Calculated properties

Compound, Space group, System, Theory, Result
Ti4Fe16AlSi11, I4/mmm, "double counting: fixed, bands: pbesol, kelvin: 600", "PBEsol+DMFT at 600 K with a fixed double counting, paramagnetic", band gap of the paramagnetic state from DMFT 0.0 eV; mass enhancement m*/m from DFT+DMFT 1.22; γ_DMFT per f.u. 9.0 mJ/(mol K²); largest long-lived local moment along one axis in paramagnetic DMFT 0.04 μ_B; highest DMFT-calculated instantaneous local moment along the quantization axis 1.59 μ_B
rhombohedral La13CoPdBi10Te3, R3, "double counting: fixed, bands: r2scan, kelvin: 600", "r2SCAN+DMFT at 600 K with a fixed double counting, paramagnetic", band gap of the paramagnetic state from DMFT 0.0 eV
hexagonal LaPd5 intermetallic, P6/mmm, "double counting: fixed, bands: pbesol, kelvin: 600", "PBEsol+DMFT at 600 K with a fixed double counting, paramagnetic", band gap of the paramagnetic state from DMFT 0.0 eV; mass enhancement m*/m from DFT+DMFT 1.10; γ_DMFT per f.u. 15.3 mJ/(mol K²); largest long-lived local moment along one axis in paramagnetic DMFT 0.10 μ_B; highest DMFT-calculated instantaneous local moment along the quantization axis 0.71 μ_B
Pd3Te2, Cmcm, -, "r2SCAN+DMFT at 600 K with a fixed double counting, paramagnetic", band gap of the paramagnetic state from DMFT 0.0 eV; mass enhancement m*/m from DFT+DMFT 1.05; γ_DMFT per f.u. 7.4 mJ/(mol K²); highest DMFT-calculated instantaneous local moment along the quantization axis 0.74 μ_B; largest long-lived local moment along one axis in paramagnetic DMFT 0.04 μ_B
tetragonal iron aluminum germanide (Fe3Al4Ge), P4/nmm, "double counting: fixed, bands: pbesol, kelvin: 600", "PBEsol+DMFT at 600 K with a fixed double counting, paramagnetic", band gap of the paramagnetic state from DMFT 0.0 eV; mass enhancement m*/m from DFT+DMFT 1.56; γ_DMFT per f.u. 9.9 mJ/(mol K²); largest long-lived local moment along one axis in paramagnetic DMFT 0.33 μ_B; highest DMFT-calculated instantaneous local moment along the quantization axis 1.66 μ_B
trigonal ScTa3Fe7Ni intermetallic, P3m1, "double counting: fixed, bands: pbesol, kelvin: 600", "PBEsol+DMFT at 600 K with a fixed double counting, paramagnetic", band gap of the paramagnetic state from DMFT 0.0 eV; mass enhancement m*/m from DFT+DMFT 1.95; γ_DMFT per f.u. 98.1 mJ/(mol K²); largest long-lived local moment along one axis in paramagnetic DMFT 0.90 μ_B; highest DMFT-calculated instantaneous local moment along the quantization axis 2.01 μ_B
cubic perovskite BaMoO3, -, "j: 0.1, double counting: following, bands: r2scan, kelvin: 600", "r2SCAN+DMFT at 600 K with J = 0.1 eV, paramagnetic", band gap of the paramagnetic state from DMFT 0.0 eV; mass enhancement m*/m from DFT+DMFT 1.33; γ_DMFT per f.u. 7.0 mJ/(mol K²); largest long-lived local moment along one axis in paramagnetic DMFT 0.24 μ_B; highest DMFT-calculated instantaneous local moment along the quantization axis 1.57 μ_B
tetragonal Hf5Co8Rh2In5 intermetallic, I4/m, "double counting: fixed, bands: r2scan, kelvin: 600", "r2SCAN+DMFT at 600 K with a fixed double counting, paramagnetic", band gap of the paramagnetic state from DMFT 0.0 eV; largest long-lived local moment along one axis in paramagnetic DMFT 0.49 μ_B; highest DMFT-calculated instantaneous local moment along the quantization axis 1.44 μ_B
tetragonal V3CrFe2 intermetallic, P4/mmm, "double counting: fixed, bands: pbesol, kelvin: 600", "PBEsol+DMFT at 600 K with a fixed double counting, paramagnetic", band gap of the paramagnetic state from DMFT 0.0 eV; mass enhancement m*/m from DFT+DMFT 1.77; γ_DMFT per f.u. 34.1 mJ/(mol K²); largest long-lived local moment along one axis in paramagnetic DMFT 0.67 μ_B; highest DMFT-calculated instantaneous local moment along the quantization axis 1.96 μ_B
pyrite-type nickel diselenide, Pa-3, "double counting: fixed, bands: r2scan, kelvin: 600", "r2SCAN+DMFT at 600 K with a fixed double counting, paramagnetic", band gap of the paramagnetic state from DMFT 0.0 eV; largest long-lived local moment along one axis in paramagnetic DMFT 0.41 μ_B; highest DMFT-calculated instantaneous local moment along the quantization axis 1.12 μ_B
orthorhombic manganese aluminum tin silicide (Mn2Al2Sn3Si2), Immm, "double counting: fixed, bands: pbesol, kelvin: 600", "PBEsol+DMFT at 600 K with a fixed double counting, paramagnetic", band gap of the paramagnetic state from DMFT 0.0 eV; mass enhancement m*/m from DFT+DMFT 1.15; γ_DMFT per f.u. 10.3 mJ/(mol K²); DMFT persistent local moment 0.17 μ_B; highest DMFT-calculated instantaneous local moment along the quantization axis 1.79 μ_B
cubic BaPd4Sn12 intermetallic, Im-3, -, "r2SCAN+DMFT at 600 K with a fixed double counting, paramagnetic", band gap of the paramagnetic state from DMFT 0.0 eV; mass enhancement m*/m from DFT+DMFT 1.00; γ_DMFT per f.u. 18.1 mJ/(mol K²); highest DMFT-calculated instantaneous local moment along the quantization axis 0.72 μ_B; largest long-lived local moment along one axis in paramagnetic DMFT 0.00 μ_B
monoclinic calcium titanium vanadium nitride (Ca2TiVN4), P2_1/m, "double counting: fixed, bands: pbesol, kelvin: 600", "PBEsol+DMFT at 600 K with a fixed double counting, paramagnetic", band gap of the paramagnetic state from DMFT 0.0 eV; mass enhancement m*/m from DFT+DMFT 1.39; γ_DMFT per f.u. 7.8 mJ/(mol K²); largest long-lived local moment along one axis in paramagnetic DMFT 0.31 μ_B; highest DMFT-calculated instantaneous local moment along the quantization axis 1.67 μ_B
orthorhombic iron nickel silicide (FeNiSi), Pnma, "double counting: fixed, bands: r2scan, kelvin: 600", "r2SCAN+DMFT at 600 K with a fixed double counting, paramagnetic", band gap of the paramagnetic state from DMFT 0.0 eV; largest long-lived local moment along one axis in paramagnetic DMFT 1.21 μ_B; highest DMFT-calculated instantaneous local moment along the quantization axis 2.00 μ_B
Ni2Cu3, P-3m1, "double counting: fixed, bands: r2scan, kelvin: 600", "r2SCAN+DMFT at 600 K with a fixed double counting, paramagnetic", band gap of the paramagnetic state from DMFT 0.0 eV; highest DMFT-calculated instantaneous local moment along the quantization axis 0.97 μ_B
FeRu4Al3, P4/mmm, "double counting: fixed, kelvin: 600", "r2SCAN+DMFT at 600 K with a fixed double counting, paramagnetic", band gap of the paramagnetic state from DMFT 0.0 eV; largest long-lived local moment along one axis in paramagnetic DMFT 2.28 μ_B; highest DMFT-calculated instantaneous local moment along the quantization axis 2.63 μ_B
orthorhombic ruthenium germanide (Ru2Ge), Pnma, -, "PBEsol+DMFT at 600 K with a fixed double counting, paramagnetic", band gap of the paramagnetic state from DMFT 0.0 eV; mass enhancement m*/m from DFT+DMFT 1.19; γ_DMFT per f.u. 8.4 mJ/(mol K²); highest DMFT-calculated instantaneous local moment along the quantization axis 1.53 μ_B; largest long-lived local moment along one axis in paramagnetic DMFT 0.13 μ_B
Mg3NiAlMo6N12, P312, "double counting: fixed, bands: r2scan, kelvin: 600", "r2SCAN+DMFT at 600 K with a fixed double counting, paramagnetic", band gap of the paramagnetic state from DMFT 0.0 eV; largest long-lived local moment along one axis in paramagnetic DMFT 1.47 μ_B; highest DMFT-calculated instantaneous local moment along the quantization axis 1.63 μ_B
trigonal Sc2MgFeRh2 intermetallic, P-3m1, "j: 0.4, double counting: fixed, bands: r2scan, kelvin: 600", "r2SCAN+DMFT at 600 K with J = 0.4 eV and a fixed double counting, paramagnetic", band gap of the paramagnetic state from DMFT 0.0 eV; mass enhancement m*/m from DFT+DMFT 1.30; γ_DMFT per f.u. 12.2 mJ/(mol K²); largest long-lived local moment along one axis in paramagnetic DMFT 0.38 μ_B; highest DMFT-calculated instantaneous local moment along the quantization axis 1.47 μ_B
orthorhombic cobalt palladium antimonide (CoPd5Sb3), Amm2, "double counting: fixed, bands: r2scan, kelvin: 600", "r2SCAN+DMFT at 600 K with a fixed double counting, paramagnetic", band gap of the paramagnetic state from DMFT 0.0 eV; mass enhancement m*/m from DFT+DMFT 1.10; largest long-lived local moment along one axis in paramagnetic DMFT 0.10 μ_B; highest DMFT-calculated instantaneous local moment along the quantization axis 1.36 μ_B
orthorhombic barium molybdenum nitride (Ba2MoN3), Cmce, "double counting: following, bands: r2scan, kelvin: 600", "r2SCAN+DMFT at 600 K, paramagnetic", band gap of the paramagnetic state from DMFT 0.0 eV; mass enhancement m*/m from DFT+DMFT 1.10; largest long-lived local moment along one axis in paramagnetic DMFT 0.10 μ_B; highest DMFT-calculated instantaneous local moment along the quantization axis 1.66 μ_B
Zr2CrSi2, P4/mbm, "double counting: fixed, bands: r2scan, kelvin: 600", "r2SCAN+DMFT at 600 K with a fixed double counting, paramagnetic", band gap of the paramagnetic state from DMFT 0.0 eV; mass enhancement m*/m from DFT+DMFT 1.41; γ_DMFT per f.u. 8.5 mJ/(mol K²); largest long-lived local moment along one axis in paramagnetic DMFT 0.60 μ_B; highest DMFT-calculated instantaneous local moment along the quantization axis 2.06 μ_B
tetragonal niobium vanadium oxide (Nb2VO3), P4/mmm, "double counting: following, bands: r2scan, kelvin: 600", "r2SCAN+DMFT at 600 K, paramagnetic", band gap of the paramagnetic state from DMFT 0.0 eV; DMFT persistent local moment 1.61 μ_B; DMFT instantaneous local magnetic moment 2.22 μ_B
rhombohedral molybdenum chromium boride (MoCrB4), R3m, "double counting: fixed, bands: r2scan, kelvin: 600", "r2SCAN+DMFT at 600 K with a fixed double counting, paramagnetic", band gap of the paramagnetic state from DMFT 0.0 eV; mass enhancement m*/m from DFT+DMFT 1.20; γ_DMFT per f.u. 5.8 mJ/(mol K²); largest long-lived local moment along one axis in paramagnetic DMFT 0.19 μ_B; highest DMFT-calculated instantaneous local moment along the quantization axis 1.87 μ_B
hexagonal niobium vanadium nitride (Nb4VN6), P-6c2, "double counting: following, bands: r2scan, kelvin: 600", "r2SCAN+DMFT at 600 K, paramagnetic", band gap of the paramagnetic state from DMFT 0.0 eV; largest long-lived local moment along one axis in paramagnetic DMFT 0.93 μ_B; highest DMFT-calculated instantaneous local moment along the quantization axis 1.87 μ_B
ZrTi2Cr3Ge3, Amm2, "double counting: fixed, bands: pbesol, kelvin: 600", "PBEsol+DMFT at 600 K with a fixed double counting, paramagnetic", band gap of the paramagnetic state from DMFT 0.0 eV; mass enhancement m*/m from DFT+DMFT 3.28; γ_DMFT per f.u. 146.0 mJ/(mol K²); DMFT persistent local moment 2.00 μ_B; DMFT instantaneous local magnetic moment 2.79 μ_B
Mg2V3Mo6N12, P-31m, "j: 0.5, double counting: fixed, bands: r2scan, kelvin: 600", "r2SCAN+DMFT at 600 K with J = 0.5 eV and a fixed double counting, paramagnetic", band gap of the paramagnetic state from DMFT 0.0 eV; largest long-lived local moment along one axis in paramagnetic DMFT 0.77 μ_B; highest DMFT-calculated instantaneous local moment along the quantization axis 1.85 μ_B
cubic Mo3Mn intermetallic, Pm-3n, "double counting: fixed, bands: r2scan, kelvin: 600", "r2SCAN+DMFT at 600 K with a fixed double counting, paramagnetic", band gap of the paramagnetic state from DMFT 0.0 eV; largest long-lived local moment along one axis in paramagnetic DMFT 1.03 μ_B; highest DMFT-calculated instantaneous local moment along the quantization axis 2.32 μ_B
orthorhombic Ti5VCrBi intermetallic, Pmm2, "double counting: fixed, bands: pbesol, kelvin: 600", "PBEsol+DMFT at 600 K with a fixed double counting, paramagnetic", band gap of the paramagnetic state from DMFT 0.0 eV; mass enhancement m*/m from DFT+DMFT 1.71; γ_DMFT per f.u. 62.3 mJ/(mol K²); DMFT persistent local moment 1.81 μ_B; DMFT instantaneous local magnetic moment 2.79 μ_B
orthorhombic nickel palladium telluride (Ni2Pd6Te), Cmmm, "double counting: fixed, bands: r2scan, kelvin: 600", "r2SCAN+DMFT at 600 K with a fixed double counting, paramagnetic", band gap of the paramagnetic state from DMFT 0.0 eV; largest long-lived local moment along one axis in paramagnetic DMFT 0.75 μ_B; highest DMFT-calculated instantaneous local moment along the quantization axis 1.04 μ_B
ScCoRhSn, F-43m, "double counting: fixed, bands: r2scan, kelvin: 600", "r2SCAN+DMFT at 600 K with a fixed double counting, paramagnetic", band gap of the paramagnetic state from DMFT 0.0 eV; largest long-lived local moment along one axis in paramagnetic DMFT 0.78 μ_B; highest DMFT-calculated instantaneous local moment along the quantization axis 1.50 μ_B
trigonal Fe4GeSi, P3m1, "double counting: fixed, bands: pbesol, kelvin: 600", "PBEsol+DMFT at 600 K with a fixed double counting, paramagnetic", band gap of the paramagnetic state from DMFT 0.0 eV; largest long-lived local moment along one axis in paramagnetic DMFT 2.35 μ_B; highest DMFT-calculated instantaneous local moment along the quantization axis 2.61 μ_B